DFT (PBEsol) predicts that the band of the bend of OH bonded to Si (mixed with the Si-O stretch of OH bonded to Si; one mode per cell) at the reacting site after the step O-H* + SiHCl3 → O-SiHCl2* + HCl on amorphous SiO2 with a surface OH density of 4.1 nm⁻² (1.5 nm² supercell) (remark: such values missed their lab check in r2SCAN+rVV10; one small patch, and a learned potential made the glass; the product may have lower forms) has a harmonic wavenumber of 892 cm-1.

HSE06 (relaxed in HSE06) predicts that interstitial O in non-crystalline Ga-Zn oxide of metal ratio Ga:Zn = 1:1 (site where it relaxes to a peroxide ion in the 0 charge state, one O coordinated to Zn at 1.96 and 1.98 Å, the other to Ga at 1.91 Å and Zn at 2.17 Å, Fermi level at the CBM, relative to ½O2) (remark: a learned potential made the glass; not checked against measurements, and a related check on crystals missed; one site in one model) has a formation energy (charge 0) of 0.92 eV, a formation energy (charge -1) of -0.15 eV and a formation energy (charge -2) of -1.71 eV.

optB88-vdW//rev-vdW-DF2 predicts that CHC(ads) → C2(ads) + H(ads) on Ru(0001) at an O precoverage of 3.9 nm⁻² (1.02 nm² surface supercell) (remark: the same calculation in rev-vdW-DF2 missed its lab check on clean surfaces' barriers; the layer rearranges into a higher form than its reference, and a lower one may exist) has an activation barrier from the adsorbed reactant of 1.47 eV, a reverse activation barrier from the separately adsorbed products of 0.67 eV and an energy of the transition state less that on the clean surface, both relative to the gas of 0.78 eV.

r2SCAN+rVV10 predicts that polar orthorhombic (Pca21) HfO2 with La on 12.5% of the cation sites and compensating vacancies on 3.12% of the O sites (film orientation (001), biaxial strain 0%, alloy model: one Hf28La4O62 SQS, domain state: single, tensor axes: 1 = long axis, 3 = P direction from the fluorite reference) (remark: not checked against measurements) has a piezoelectric constant e33 of -0.64 C/m², a piezoelectric constant e31 of -1.01 C/m², a piezoelectric constant e32 of -1.34 C/m², a piezoelectric constant e15 of -0.03 C/m² and a piezoelectric constant e24 of 0.47 C/m².

HSE06 on r2SCAN+rVV10 geometries predicts that wurtzite GaN doped with 8.33% Y on the cation sites ((0001) film, +2% biaxial strain, one Ga44Y4N48 SQS, lowest-barrier unconstrained switching path found, 48 f.u.) has a computed band gap (at the transition state) of 2.7 eV.

HSE06 on r2SCAN geometries gives an O atom (bonded to 4 In at 2.12 to 2.31 Å) in amorphous In-Ga-Zn oxide (In:Ga:Zn = 3:1:1) (defect-free, quenched sample 3) (remark: such values missed their lab check; a learned potential made the glass) a quadrupole coupling C_Q of ¹⁷O of 6.03 MHz.

LAK on r2SCAN geometries gives an O atom (bonded to 1 In, 1 Ga and 1 Zn at 1.87 to 2.12 Å) in amorphous In-Ga-Zn oxide (In:Ga:Zn = 1:3:6) (defect-free, quenched sample 1) (remark: such values missed their lab check; a learned potential made the glass) a quadrupole coupling C_Q of ¹⁷O of 4.29 MHz.

RPBE//rev-vdW-DF2 gives AlCl4 adsorbed on Al/Ni-terminated NiAl(110) (remark: the same calculation in rev-vdW-DF2 missed its lab check) a formation energy (against Al(s), HCl(g) and H2(g)) of -4.10 eV.